Within PBEsol, Hg<sub>2</sub>Sn<sub>2</sub>Bi<sub>3</sub>As in C2, #5 is found to have a density of states N(E) averaged over approximately E<sub>F</sub> ± 0.4 eV of 0.216 states/eV per atom.
CuPb2As3 in Cc was studied in SG4, where its density of states N(E) averaged over approximately E<sub>F</sub> ± 0.4 eV equals 0.260 states/eV per atom.
Zr<sub>2</sub>MnTi<sub>3</sub>Nb<sub>3</sub>Au<sub>3</sub> in Cmm2, #35 was studied in r2SCAN, where its density of states N(E) averaged over approximately E<sub>F</sub> ± 0.4 eV equals 0.949 states/eV per atom, its spin polarization near E<sub>F</sub> equals 3.02 %, its maximum phonon frequency at Γ (simulation cell) equals 241.4 cm-1, its highest spin moment of any atom equals 3.908 μB and its formation energy referenced to the P4mm phases of MnTiNbAu and ZrTiNbAu equals 32.29 meV per atom.
La<sub>2</sub>Rh<sub>3</sub>Ni in R-3m, #166 was studied in r2SCAN, where its density of states N(E) averaged over approximately E<sub>F</sub> ± 0.4 eV equals 0.585 states/eV per atom, its shear modulus (VRH average) equals 39.38 GPa, its E<sub>Hill</sub> equals 107.8 GPa, its second-order elastic constant C<sub>11</sub> equals 199.2 GPa, its second-order elastic constant C<sub>12</sub> equals 104.1 GPa and its second-order elastic constant C<sub>13</sub> equals 103.1 GPa.
Within r2SCAN, Ru<sub>2</sub>CoNi<sub>2</sub> in C2/m, #12 is found to have a density of states N(E) averaged over approximately E<sub>F</sub> ± 0.4 eV of 1.142 states/eV per atom, a spin polarization near E<sub>F</sub> of -35.88 % and a highest spin moment of any atom of 2.051 μB.
Co<sub>2</sub>Al<sub>2</sub>SnSi in Imma, #74 was studied in HSE06, where its density of states N(E) averaged over approximately E<sub>F</sub> ± 0.4 eV equals 0.231 states/eV per atom, its spin polarization near E<sub>F</sub> equals 10.31 % and its highest spin moment of any atom equals 0.860 μB.
NbMo<sub>7</sub>C<sub>4</sub> in P3m1, #156 was studied in SG4, where its density of states N(E) averaged over approximately E<sub>F</sub> ± 0.4 eV equals 0.447 states/eV per atom and its formation energy referenced to the P-3m1 phases of Mo<sub>2</sub>C and Nb<sub>2</sub>C equals -18.95 meV per atom.
CrMoSi<sub>4</sub>C<sub>6</sub> in P3m1, #156 was studied in LDA, where its density of states N(E) averaged over approximately E<sub>F</sub> ± 0.4 eV equals 0.301 states/eV per atom, its spin polarization near E<sub>F</sub> equals 13.71 % and its highest spin moment of any atom equals 1.852 μB.
Within LDA, LaPd<sub>2</sub>Au<sub>2</sub>Ag in Imm2, #44 is found to have a density of states N(E) averaged over approximately E<sub>F</sub> ± 0.4 eV of 0.261 states/eV per atom.
Within vdW-DF2, Sn<sub>4</sub>Te<sub>4</sub>SeS in P2/m, #10 (remark: doubtful: the cells may differ in a second way, such as a distortion that only some of them made, so their differences needn't come from the stated change) is found to have a density of states N(E) averaged over approximately E<sub>F</sub> ± 0.4 eV of 0.606 states/eV per atom, a maximum phonon frequency at Γ (simulation cell) of 140.6 cm-1 and a formation energy referenced to the R-3m phases of Sn<sub>2</sub>Te<sub>2</sub>Se and Sn<sub>2</sub>Te<sub>2</sub>S of 0.617 meV per atom.
SrRh<sub>2</sub>Sn<sub>2</sub> in Fmmm, #69 was studied in rev-vdW-DF2, where its density of states N(E) averaged over approximately E<sub>F</sub> ± 0.4 eV equals 0.482 states/eV per atom.
Sn<sub>2</sub>ZrSe<sub>5</sub>Te in Cm, #8 was studied in rev-vdW-DF2, where its density of states N(E) averaged over approximately E<sub>F</sub> ± 0.4 eV equals 0.321 states/eV per atom.
Within HSE06, Ba<sub>6</sub>SrCa<sub>2</sub>Zn<sub>3</sub> in Cmm2, #35 is found to have a density of states N(E) averaged over approximately E<sub>F</sub> ± 0.4 eV of 1.001 states/eV per atom.
Within BEEF-vdW, Hf2ZnN in C2/m is found to have a density of states N(E) averaged over approximately E<sub>F</sub> ± 0.4 eV of 0.409 states/eV per atom.
Within LDA, Pt<sub>5</sub>Sn in C2/m, #12 is found to have a density of states N(E) averaged over approximately E<sub>F</sub> ± 0.4 eV of 0.808 states/eV per atom.
Within MS2, TaTi<sub>2</sub>AlB<sub>8</sub> in P6/mmm, #191 is found to have a density of states N(E) averaged over approximately E<sub>F</sub> ± 0.4 eV of 0.210 states/eV per atom.
La<sub>3</sub>EuPo<sub>4</sub> in Pm-3m, #221 was studied in r2SCAN, where its density of states N(E) averaged over approximately E<sub>F</sub> ± 0.4 eV equals 0.671 states/eV per atom, its spin polarization near E<sub>F</sub> equals 10.47 %, its shear modulus (VRH average) equals 22.10 GPa, its E<sub>Hill</sub> equals 57.26 GPa, its maximum phonon frequency at Γ (simulation cell) equals 125.2 cm-1 and its highest spin moment of any atom equals 6.979 μB.
ordered K0.25Rb0.75F2 in No. 71 was studied in PBEsol (remark: doubtful: the average over energy may be far from the value at the Fermi level itself, and can even change the other way), where its density of states N(E) averaged over approximately E<sub>F</sub> ± 0.4 eV equals 0.866 states/eV per atom.
Within PBEsol, Y<sub>6</sub>C<sub>3</sub>Se<sub>2</sub>S in C2/m, #12 is found to have a density of states N(E) averaged over approximately E<sub>F</sub> ± 0.4 eV of 0.153 states/eV per atom, a shear modulus (VRH average) of 74.45 GPa, an E<sub>Hill</sub> of 181.1 GPa, a maximum phonon frequency at Γ (simulation cell) of 454.9 cm-1, a formation energy referenced to the R-3m phases of Y<sub>2</sub>CS and Y<sub>2</sub>CSe of 5.214 meV per atom and a Hill-averaged Poisson ratio of 0.216.
CaZn2Bi2 in C2/m was studied in HSE12s, where its density of states N(E) averaged over approximately E<sub>F</sub> ± 0.4 eV equals 0.044 states/eV per atom.
Within PBEsol, Cu<sub>5</sub>NiSn<sub>3</sub>Sb<sub>3</sub> in R3, #146 is found to have a density of states N(E) averaged over approximately E<sub>F</sub> ± 0.4 eV of 0.397 states/eV per atom, a shear modulus (VRH average) of 37.64 GPa, an E<sub>Hill</sub> of 100.0 GPa, a maximum phonon frequency at Γ (simulation cell) of 236.4 cm-1, a formation energy referenced to the P-6m2 phases of Ni<sub>2</sub>SnSb and Cu<sub>2</sub>SnSb of 0.438 meV per atom and a Hill-averaged Poisson ratio of 0.328.
Ti<sub>6</sub>In<sub>2</sub>ON in Fm-3m, #225 was studied in HSE06, where its density of states N(E) averaged over approximately E<sub>F</sub> ± 0.4 eV equals 0.493 states/eV per atom, its spin polarization near E<sub>F</sub> equals 27.07 % and its highest spin moment of any atom equals 0.799 μB.
Within LDA, Sc<sub>2</sub>MoAl<sub>3</sub> in R-3m, #166 is found to have a density of states N(E) averaged over approximately E<sub>F</sub> ± 0.4 eV of 0.728 states/eV per atom.
Sn<sub>7</sub>Ge<sub>6</sub>Pb<sub>3</sub> in Pm, #6 was studied in r²SCAN+rVV10, where its density of states N(E) averaged over approximately E<sub>F</sub> ± 0.4 eV equals 0.095 states/eV per atom.
Within HISS, Hf<sub>2</sub>TaNbGe<sub>2</sub> in Immm, #71 is found to have a density of states N(E) averaged over approximately E<sub>F</sub> ± 0.4 eV of 0.321 states/eV per atom.
Within HSE06, YNi<sub>6</sub>P<sub>4</sub> in P-6m2, #187 is found to have a density of states N(E) averaged over approximately E<sub>F</sub> ± 0.4 eV of 0.296 states/eV per atom.
Ti3WAl2 in P4/mmm was studied in HSE06, where its density of states N(E) averaged over approximately E<sub>F</sub> ± 0.4 eV equals 0.431 states/eV per atom.
TaCrIr<sub>10</sub> in C2/m, #12 was studied in LDA, where its density of states N(E) averaged over approximately E<sub>F</sub> ± 0.4 eV equals 0.816 states/eV per atom, its spin polarization near E<sub>F</sub> equals 7.22 % and its highest spin moment of any atom equals 0.834 μB.
Within PBEsol, Zr<sub>3</sub>Sc<sub>3</sub>Ru<sub>2</sub>Au<sub>4</sub> in I4/mmm, #139 is found to have a density of states N(E) averaged over approximately E<sub>F</sub> ± 0.4 eV of 0.791 states/eV per atom, a shear modulus (VRH average) of 44.72 GPa, an E<sub>Hill</sub> of 121.8 GPa, a second-order elastic constant C<sub>11</sub> of 203.8 GPa, a second-order elastic constant C<sub>12</sub> of 109.8 GPa and a second-order elastic constant C<sub>13</sub> of 126.2 GPa.
TiRh in Cmmm, #65 was studied in optB88-vdW, where its density of states N(E) averaged over approximately E<sub>F</sub> ± 0.4 eV equals 1.038 states/eV per atom.
Within HISS+SOC, La<sub>3</sub>Bi<sub>6</sub>SbAs<sub>2</sub> in C2/m, #12 (ε<sub>biax</sub> = +1% in the (010) plane, all other strains zero) is found to have a density of states N(E) averaged over approximately E<sub>F</sub> ± 0.4 eV of 0.509 states/eV per atom.
Within PBEsol, Ca3GaO in Pm-3m is found to have a density of states N(E) averaged over approximately E<sub>F</sub> ± 0.4 eV of 0.574 states/eV per atom and a maximum phonon frequency at Γ (simulation cell) of 348.3 cm-1.